Simulation summary

1. ScAu4ZnAl2 in R-3m: r2SCAN meta-GGA (remark: metallic, and in good metals electrons carry most of the heat) B/G 3.98, longitudinal speed of sound 3.65 km/s, S-wave velocity V_S 1.58 km/s, v_m 1.79 km/s, Debye temp. 207 K, κ_min 0.57 W m-1 K-1
2. SrScSn in Pnma: r2SCAN meta-GGA mean atomic volume 31.0 A^3/atom
3. Fr2KYF6 in Fm-3m: r2SCAN meta-GGA electron effective mass m* 0.43 m0
4. TlCrWO6 in P312: r2SCAN+U principal component of the electric field gradient at the tungsten site 10.2 ×10²¹ V/m², W-site field-gradient asymmetry parameter 0.00, principal component of the electric field gradient at the oxygen site 5.34 ×10²¹ V/m², O-site field-gradient asymmetry parameter 0.86, modulus of the oxygen nuclear quadrupole coupling e²Qq/h 3.31 MHz, highest-frequency O NQR line 0.894 MHz